Calculated properties

formula & space group & functional & electron band mass [m_0] \\
\hline
RbCaMnCl6 & #5 & r2SCAN+U+rVV10 & 13.00 \\